Simulation summary

| Compound | Symmetry | System | Method | Remark | Result |
|---|---|---|---|---|---|
| La3Y2Si2O12 | #12 | - | SevenNet-0 (machine-learned potential) | - | ω_max(Γ) of the simulation cell 665.3 cm⁻¹ |
| CoCuZnAl | #35 | - | SevenNet-0 (machine-learned potential) | doubtful: it relaxed to a cell whose proportions differ from the given one's by over 8% | ω_max(Γ) of the simulation cell 326.0 cm⁻¹ |
| NiCN2 (nickel cyanamide) | #166 | (0001) plane strained biaxially by -4.5%, remaining dimensions unchanged | MACE-MPA-0 (machine-learned potential) | - | ω_max(Γ) of the simulation cell 1981 cm⁻¹; elastic strain energy 30.20 meV per atom; average in-plane normal stress (+ tensile, − compressive) -11.89 GPa |
| Al2In2N2PAs | P1 | - | DFT (PBEsol) | - | ω_max(Γ) of the simulation cell 674.4 cm⁻¹; ΔE_mix vs. I-4 In4N2PAs and I-4 Al4N2PAs -12.37 meV per atom |